Simulation summary

thermal ALD of Mo on Mo(321) from Mo(N(CH3)2)4, then H2O, doses: 10 Pa for 2 s then 100 Pa for 10 s, with 5 s purges
functional: a mean-field microkinetic model on r2SCAN+rVV10//rev-vdW-DF2 (worse than guessing on published processes)
remark: this model missed its lab check; every site acts as a step edge in the model; the model has no sink for the precursor's carbon, so any that stays limits growth; saturation is unsure, as dense layers rebuild the surface; no growth of Mo, with solid C favoured; that may be false, as this functional puts deposition too far uphill
net Mo growth per cycle at 100 °C: 0.00 atoms/nm²